We ran rev-vdW-DF2 on H2 adsorbed on Ru(0001) precovered with 0.6 cymene per nm² (1.59 nm² cell, cymene: p-cymene) and found that its shortest H–Ru bond length between adsorbate and surface is 1.73 Å and its hydrogen–hydrogen bond length in the adsorbate is 0.94 Å.